First-principles data

At the HSE06 level, S substituting for Cl in RbNbCl6 (R-3m) (1 in 24) (remark: doubtful) shows a calculated widest gap near the Fermi level of 1.435 eV.